Crystal  Symmetry  Case  Method  Remark  Result  experimental value
wurtzite AlSb  -  (11-20)-oriented surface, 6.5 Å thick layer  r2SCAN meta-GGA  -  calculated smallest direct gap 1.041 eV  AlSb (F-43m): smallest direct gap 2.22 eV (single crystal, 300 K, p-type, electroreflectance)
In1 N1  -  (10-10)-oriented surface, 12.4 Å thick layer  optB88-vdW  -  calculated smallest direct gap 0.289 eV  bulk In1 N1 (P63mc): band gap 0.7 eV (approximate)
Si5C4Ge  Cm  neutral C vacancy (site 3 of 4), 30-atom cell  BLYP  -  density of states within about 0.4 eV of the Fermi level 0.101 states/eV per atom  -
ZrO2  P42/nmc  (100) surface, 9.1 Å film  vdW-DF  -  ionization potential 5.2 eV  -
As1 Cs1 F6  R-3  (11-20)-oriented surface, 11.1 Å thick layer  r2SCAN meta-GGA  -  ionization potential 9.7 eV  -
L11 PtPd  R-3m  neutral Pd vacancy, 32-atom simulation cell  DFT-LDA  doubtful  density of states within about 0.4 eV of the Fermi level 1.520 states/eV per atom  -
Ta4Cr3WN8  P-6m2  -  DFT (PBEsol)  -  density of states within about 0.4 eV of the Fermi level 0.500 states/eV per atom; spin polarisation near the Fermi level 54.17 %; largest spin moment on one atom 1.039 μB; energy of mixing from TaWN2 and TaCrN2 in the P-6m2 structure -20.87 meV/atom  -
2H-MoSe2  -  -  rev-vdW-DF2  -  calculated widest gap near the Fermi level 0.701 eV; calculated gap between filled and empty levels 0.701 eV  band gap 1.1 eV (indirect)
Ca2 N2 W1  C2/m  (010)-oriented surface, 10.3 Å thick layer  RPBE  -  work function 2.2 eV  -
C3 Si2 Sn1  Cm  Ga dopant on a Si site (site 1 of 4), 1 out of 8  r2SCAN+D3(BJ)  -  substitution energy 2.0 eV  -
Si  -  (111)-oriented surface, 9.4 Å film with H-terminated surfaces  PBE0@PBE  -  calculated band gap 2.4 eV  bulk Si (cubic, Fd-3m): band gap 1.12 eV (298 K)
VCoSi  F-43m  -  r2SCAN+rVV10  -  formation energy -0.5 eV/atom  -
FeB-type TiSi  -  Hf dopant on a Ti site, 12.5% Hf-doped  DFT (PBEsol)  -  density of states within about 0.4 eV of the Fermi level 0.391 states/eV per atom  -
Co1 Ge1 Ni1 Si1  P2_1  -  PET-OMat-S (machine-learned potential)  -  shear modulus (Hill average) 67.34 GPa; Young's modulus (Hill average) 178.8 GPa  -
B2 N1 P1  R3m  (11-20)-oriented surface, 13.0 Å thick layer  r2SCAN meta-GGA  -  electron affinity 4.6 eV  -
Hg1 Te1  -  film, in (110) orientation,, around 12 angstroms thick, outermost tellurium swapped out for sulfur  revTPSS  doubtful: the gap is so narrow that the bands may be crossed or inverted  calculated smallest direct gap 0.143 eV  -
Na1 Tl1  -  film, in (001) orientation,, approximately 8 Å thick  DFT (PBEsol)  -  work function 3.0 eV  -
Al2 Os1 Rh1  Fm-3m  (110)-oriented surface, 16.9 Å thick layer  r2SCAN+SOC  doubtful  density of states within about 0.2 eV of the Fermi level 0.400 states/eV per atom  -
Bi1 Sb1 Se1 Te2  P2/m  I dopant on a Te site (next to 2 Bi and 1 Sb), 12.5% I-doped  r2SCAN+D3(BJ)  -  calculated widest gap near the Fermi level 0.309 eV; calculated gap between filled and empty levels 0.000 eV  -
trigonal Te  P3121  (0001) surface, 15.9 Å film  DFT (PBEsol)  -  distance between the film's outermost nuclei 13.10 Å  -
Al2O3  R3m  Zn substituting for Al (6-fold site), 1 in 14  r2SCAN+rVV10  -  net spin moment of the cell 1 μB; largest spin moment on one atom 0.114 μB  -
Ba1 Fe2 S3  Cmcm  (110)-oriented surface, 13.2 Å thick layer  DFT (PBEsol)  doubtful  density of states within about 0.2 eV of the Fermi level 0.639 states/eV per atom  -
ordered Ge0.5Si0.5O2  Pmn2_1  (100)-oriented surface, 7.0 Å thick layer  DFT (PBE)  doubtful: it includes the strain energy of another functional's geometry  surface energy 2.1 J/m2  -
ordered W0.75Mo0.25Se2  P-6m2  Cr dopant on a W site (site 2 of 2), 1 out of 9  DFT (PBEsol)  doubtful  calculated widest gap near the Fermi level 0.659 eV; calculated gap between filled and empty levels 0.659 eV  -
ordered Ge0.25Si0.75  P3m1  neutral Ge vacancy (site 4 of 4), 48-atom simulation cell  r2SCAN meta-GGA  doubtful: the moment doesn't fit the electron count, so bands are partly filled on this k-mesh  net spin moment of the cell 0.763 μB; largest spin moment on one atom 0.171 μB  -
Rh5PtB6  R32  neutral Rh vacancy (site 2 of 2), 24-atom cell  DFT (PBE)  -  density of states within about 0.4 eV of the Fermi level 0.291 states/eV per atom  -
WMoO6  P4mm  -  WC  -  calculated gap between filled and empty levels 0.035 eV  -
Bi1 In2 Sb1  P2_1/m  (010)-oriented surface, 9.7 Å thick layer  DFT (PBEsol)  -  surface energy 0.5 J/m2  -
In1 Sb1  -  (110)-oriented surface, 9.4 Å thick layer  PBE+D3(BJ)  doubtful: it includes the strain energy of another functional's geometry  surface energy 0.5 J/m2  -
Cs2 Rb2 S3 Se3  Cm  (010)-oriented surface, 8.0 Å thick layer  DFT (PBE)  -  surface energy 0.2 J/m2  -
ordered InAs0.5Sb0.5  Cm  -  DFT (PBEsol)  -  volume 25 Å³/atom  -
Mg2 O3 Zn1  C2/m  -  PBE+D3(BJ)  doubtful: it includes the strain energy of another functional's geometry  formation energy -2.3 eV/atom  -